1. RbAuI₄O₁₂ (space group C2): DD-r2SCANH with spin-orbit coupling Eg^dir − Eg (DD-r2SCANH) 0.04 eV
2. NbBiO₄ (space group P2/c): DD-r2SCANH with spin-orbit coupling Eg^dir − Eg (DD-r2SCANH) 0.02 eV
3. Tl₄HSCl₃ (space group R3m): DD-r2SCANH with spin-orbit coupling Eg^dir − Eg (DD-r2SCANH) 0.04 eV
4. defect chalcopyrite CdIn2Se4 (space group I-4): DD-r2SCANH with spin-orbit coupling Eg^dir − Eg (DD-r2SCANH) 0.00 eV
5. AlGeS₃ (space group R3̄): DD-r2SCANH with spin-orbit coupling Eg^dir − Eg (DD-r2SCANH) 0.27 eV
6. WNbCsO₆ (space group Cc): DD-r2SCANH with spin-orbit coupling Eg^dir − Eg (DD-r2SCANH) 0.22 eV
7. CuBi₂KS₄ (space group C2/m): DD-r2SCANH with spin-orbit coupling Eg^dir − Eg (DD-r2SCANH) 0.22 eV
8. HfSrN₂ (space group P4/nmm): DD-r2SCANH with spin-orbit coupling Eg^dir − Eg (DD-r2SCANH) 0.00 eV